DFT results

[r2SCAN+D3(BJ)] Zr3SSe4Te [P3m1, #156], neutral vacancy on the Te sublattice, cell size N_atoms = 36: mean outward shift of the defect site's first shell of neighbours = 0.059 Å, largest shift of a host atom = 0.060 Å